{"formula": "α-AlF3(01-12) at its sixfold-coordinated site", "case": "reaction Al* + 3 F* + 2 HCOOH(g) → Al vacancy + AlF(HCOO)2(g) + 2 HF(g) at a top Al atom (originally bonded to 6 F), 1.92 nm² cell", "xc": "RPBE//r2SCAN+rVV10", "remark": "r2SCAN+rVV10 missed its lab check on which materials etch", "overall reaction energy per removed atom [eV]": 3.43}